r2SCAN+rVV10 run on Ca1 Mg1 P2 Se6 [R3], sheet, number of layers: 1 finished: electron effective mass = 0.47 electron masses
r2SCAN run on Cr1 Ga1 Rh6 [P4/mmm], neutral missing Ga atom (v_Ga), 32-atom host supercell finished: mean outward shift of the defect site's first shell of neighbours = -0.024 Å, largest shift of a host atom = 0.027 Å
PBEsol run on N6 Sc1 Y2 Zr3 [C2/m], neutral N interstitial (Nᵢ), 36-atom host supercell finished: density of states within about 0.4 eV of the Fermi level = 0.242 states/eV per atom
r2SCAN run on Ga1 In5 P4 Sb2 [P3m1], neutral missing In atom (v_In) (site 3 of 5), 36-atom cell, μ_i = μ_i(pure element) finished: formation energy = 1.58 eV